Computed values

SnSiGe2O8 in P-1
functional: MACE-MPA-0+D3(BJ) (machine-learned potential)
compression modulus: 257 GPa

V2MnCoSb2(11-20) surface in R3m, slab thickness = 8.3 Å
functional: PBE
remark: doubtful: the gap is so narrow that the bands may be crossed or inverted
theoretical direct band gap: 0.083 eV

ZnInAlO4 in Imma, Cd_In center, sublattice concentration 1/4
functional: PBEsol+U
theoretical largest energy gap near the Fermi level: 1.742 eV
theoretical energy of the lowest unoccupied state relative to the highest occupied state: 0.000 eV

HfZrSi2O8 in I-4, v_Zr^0 center, vs. pure elements, 60 atoms/cell
functional: r2SCAN
remark: doubtful: it includes the strain energy of another functional's geometry
formation energy: 17.47 eV

HfTiB2(100) surface in Pmn21, slab thickness = 6.2 Å
functional: PBEsol
theoretical E_gap: 0.00 eV

Si3Ge in P-4m2
functional: GFN1-xTB (tight binding)
average volume per atom: 22.6 Å^3/atom

WMoO4 in P-6m2, Mo_W^0 center, vs. pure elements, 24 atoms/cell
functional: LDA
remark: doubtful: it includes the strain energy of another functional's geometry
formation energy: -0.03 eV

GeSi2 in P3m1, Al_Si center (next to 4 Si), sublattice concentration 1/16
functional: LDA
remark: doubtful
total spin moment per cell: 0.000 μB
largest local spin magnetic moment μ_spin: 0.000 μB

Si7Ge in P-43m
functional: PET-OMAD-S (machine-learned potential)
average volume per atom: 20.3 Å^3/atom

beta-Sn3N4(0001) surface, slab thickness = 8.6 Å
functional: LDA
remark: doubtful: it includes the strain energy of another functional's geometry
surface energy per unit area: 1.89 J m⁻²

Sc5AlN6 in C2/m
functional: PBE
lowest zone-center optical phonon frequency (negative if imaginary): 159.3 1/cm

wakefieldite (YVO4), Cd_Y center, with 25% cadmium
functional: rSCAN
largest local spin magnetic moment μ_spin: 0.088 μB

Si2CGe(11-20) surface in R3m, slab thickness = 3.6 Å
functional: PBE
EA: 4.13 eV

CoCuAl2 in Pmn21, (100) surface, 8.3 Å film
functional: PBE
electron work function: 4.57 eV

ZrTiS4 in P-3m1, Ga_Ti center, sublattice concentration 1/4
functional: PBE+D3(BJ)
a-axis lattice constant: 3.534 angstrom
lattice parameter c: 11.09 angstrom
average bond length at the dopant site (6 nearest neighbors): 2.470 angstrom
volumetric strain based on volume per atom: 0.158 %

GeSb2STe3 in R3m, two-dimensional crystal, 1-layer-thick film
functional: LDA+SOC
remark: doubtful
electron work function: 4.68 eV

full-Heusler Co2FeGe(110) surface, slab thickness = 6.0 Å
functional: PBEsol
surface energy per unit area: 1.94 J m⁻²

MgHg2SeTe2 in P3m1
functional: r2SCAN
a-axis lattice constant: 4.545 angstrom
lattice parameter c: 10.99 angstrom

MgZn2Te3(11-20) surface in P3m1, slab thickness = 8.9 Å
functional: PBE
average distance from each atom to its closest neighbor: 2.656 angstrom
slab thickness between the outermost nuclei: 7.393 angstrom
shortest nearest-neighbor distance: 2.613 angstrom

NbWS2Te2 in Cm, sheet, 2 layers
functional: r²SCAN+D3(BJ)
cleaving energy: 0.55 J m⁻²

Pt2GeSi, (100) film, about 8 Å thick ({110} on the underlying tetragonal axes), with Sn for the outermost Ge
functional: PBE
average distance from each atom to its closest neighbor: 2.491 angstrom
thickness between the outermost atoms: 6.565 angstrom
nearest-neighbor distance between a substituted site and the rest of the film: 2.619 angstrom

VPBr in P63mc
functional: LDA
DOS within ~0.2 eV of EF: 1.001 states/eV per atom
spin polarization near EF: -8.44 %
largest local spin magnetic moment μ_spin: 0.142 μB

SnCSi22 in P1
functional: GFN1-xTB (tight binding)
Hill shear modulus: 47.69 GPa
E_Hill: 121.7 GPa
maximum zone-centre phonon frequency ω_max of the modelled cell: 491.6 1/cm
enthalpy of mixing ΔH_mix from the C2 end members SnSi11 and CSi11: 4.172 meV atom⁻¹
ν_VRH: 0.275
empirical Vickers hardness estimate: 7.201 GPa

Al3GaAs4 in P-43m, Be_Ga center, sublattice concentration 1/4
functional: PBE+D3(BJ)
remark: doubtful: it includes the strain energy of another functional's geometry
ΔE_sub: 0.94 eV

ZrSn3S8 in R-3m, Cl substituting for S (next to 3 Sn), 1 in 32
functional: PBEsol
theoretical largest energy gap near the Fermi level: 0.546 eV
theoretical energy of the lowest unoccupied state relative to the highest occupied state: 0.000 eV

Na2LiTe3(100) surface in Cmcm, slab thickness = 14.1 Å
functional: PBE
DOS within ~0.2 eV of EF: 0.360 states/eV per atom

B11 TiAg(110) surface in P4/nmm, slab thickness = 8.1 Å
functional: PBEsol
average distance from each atom to its closest neighbor: 2.768 angstrom
slab thickness between the outermost nuclei: 6.084 angstrom
shortest nearest-neighbor distance: 2.714 angstrom

TaNbAsP(100) surface in Imm2, slab thickness = 6.7 Å
functional: PBE
electron work function: 4.74 eV

ZrHfO4 in Pmmn
functional: PBE
remark: doubtful: it includes the strain energy of another functional's geometry
ΔHf: -3.46 eV/atom

HfTiSi4 in C2/m
functional: PBEsol
ΔHf: -0.65 eV/atom

Ag10P2S8ICl3 in Cm
functional: PET-MAD-S 1.6 (machine-learned potential)
ΔHf: -0.39 eV/atom

Ni2B in I4/mcm, (101) surface, 4.8 Å film
functional: PBE
electron work function: 4.78 eV